Compound	System	Method	Remark	Result
the reaction RuO3* → RuO2* + O* on Ru(10-11)	-	r²SCAN+rVV10//rev-vdW-DF2	this method puts whole depositions too far uphill	reaction energy (each species adsorbed separately) -1.35 eV
hydroxylated α-cristobalite SiO2(101) with 4.9 single silanols per nm²	reaction La-O-H* + Hf(NMe2)4 → La-O-Hf(NMe2)3* + HNMe2 (next cycle's ligand exchange; following O-H* + LaCp3 → O-La(C5H5)2* + CpH and then O-La(C5H5)2* + H2O → O-La(C5H5)(OH)* + CpH and then O-La(C5H5)(OH)* + H2O → O-La(OH)2* + CpH; the grafted La is bonded to two O and two OH of the surface), in-plane supercell area 1.63 nm²	r²SCAN+rVV10	not checked against measurements	reaction energy (from the separated reactants to the separated products) -1.80 eV; reaction energy (from the separated reactants to the adsorbed products, before desorption) -3.02 eV; desorption energy of the gaseous product 1.22 eV
splitting of chemisorbed HBr into bromine and hydrogen adatoms on Mo(110) pre-covered by bromine at 3.6 atoms/nm²	slab cell with a surface area of 1.12 nm²	rev-vdW-DF2	not checked against measurements	reaction energy (each species adsorbed separately) -2.32 eV
dissociation of BHN(C(CH3)(NCH(CH3)2))(CH(CH3)2)* into BN(C(CH3)(NCH(CH3)2))(CH(CH3)2)* and H* on the Cu(111) surface	-	r²SCAN+rVV10//rev-vdW-DF2	not checked against measurements	reaction energy (each species adsorbed separately) -0.09 eV
the reaction Ti(NH3)F2* → Ti(NH2)F2* + H* on N/Ti-terminated TiN(100)	-	optB88-vdW//rev-vdW-DF2	this method puts whole depositions too far uphill	reaction energy (each species adsorbed separately) -0.18 eV
reaction Ti(N(CH3)2)2* + H* → Ti(N(CH3)2)* + HN(CH3)2* on Si-terminated C54-TiSi2(111)	-	r²SCAN+rVV10//rev-vdW-DF2	this method puts whole depositions too far uphill	reaction energy (each species adsorbed separately) 0.14 eV
reaction Al(CH3CH(CH2)CH3)2(EtCp)* → Al(CH3CH(CH2)CH3)2* + (EtCp)* on Al/Ir-terminated IrAl(110)	-	r²SCAN+rVV10//rev-vdW-DF2	this method puts whole depositions too far uphill	reaction energy (each species adsorbed separately) 0.03 eV
a-Si3N4 with 4.3 NH2/nm² and 4.3 NH/nm²	reaction N-H* + MoCl5 → N-MoCl4* + HCl at a full inhibitor layer of benzotriazole (bound by benzotriazole + NH2* → C6H4N3* + NH3; 3.4 per nm²), less one molecule per cell,, in-plane cell area 1.16 nm²	r²SCAN+rVV10	not checked against measurements; its edge-sharing tetrahedra may be unusually reactive; one patch of a glass that a learned potential made; the slab has a lower form	reaction energy (from the separated reactants to the separated products) -0.13 eV
reaction SiF* → F* + Si* on Mo/Si-terminated tetragonal MoSi2(110)	-	r²SCAN+rVV10//rev-vdW-DF2	not checked against measurements	reaction energy (each species adsorbed separately) 0.19 eV